orthorhombic Ba1 Pd2 Zn2 (Fddd, no. 70) was studied in r²SCAN, where its formation enthalpy equals -0.55 eV per atom.

orthorhombic Ag1 Cu6 Pt5 (Cmmm, no. 65) was studied in r²SCAN, where its formation enthalpy equals -0.12 eV per atom.

tetragonal Al1 Ni6 Ta1 (P4/mmm, no. 123) was studied in r²SCAN, where its formation enthalpy equals -0.41 eV per atom.

Within r²SCAN, orthorhombic Ca6 In1 Pd2 (Immm, no. 71) is found to have a formation enthalpy of -0.50 eV per atom.

Within r²SCAN+rVV10, triclinic C$_{20}$H$_{16}$FeN$_{6}$O$_{10}$ (P$\bar{1}$, no. 2) is found to have a formation enthalpy of -0.45 eV per atom.

rhombohedral Ag2 Cl6 Sn1 Zn1 (R3, no. 146) was studied in r²SCAN, where its formation enthalpy equals -0.96 eV per atom.

Within r²SCAN, tetragonal Fe4 In1 Ir2 Si1 (P$\bar{4}$m2, no. 115) is found to have a formation enthalpy of -0.19 eV per atom.

trigonal Cd1 Cl6 K1 Nd1 (P$\bar{3}$1c, no. 163) was studied in r²SCAN+rVV10, where its formation enthalpy equals -2.17 eV per atom.

rhombohedral Ba1 Ge2 Sr2 Zn2 (R$\bar{3}$m, no. 166) was studied in r²SCAN+rVV10, where its formation enthalpy equals -0.53 eV per atom.

Within r²SCAN+rVV10, triclinic C$_{24}$H$_{32}$Cl$_{4}$N$_{8}$O$_{2}$Pt (P$\bar{1}$, no. 2) is found to have a formation enthalpy of -0.12 eV per atom.

Within r²SCAN, Sr5Ta5O17 (Pnnm) is found to have a formation enthalpy of -3.30 eV per atom.

monoclinic F6 K1 Tl2 Tm1 (P2$_{1}$/c, no. 14) was studied in r²SCAN, where its formation enthalpy equals -3.16 eV per atom.

Within r²SCAN, V6RuIr5 (P2/m) is found to have a formation enthalpy of -0.50 eV per atom.

Within r²SCAN+rVV10, monoclinic F6 Ga1 Rh1 (C2/m, no. 12) is found to have a formation enthalpy of -2.30 eV per atom.

Within r²SCAN, NaEuO2 (C2/c) is found to have a formation enthalpy of -2.57 eV per atom.

cubic cadmium polonide (F$\bar{4}$3m, no. 216) was studied in r²SCAN+rVV10, where its formation enthalpy equals -0.30 eV per atom.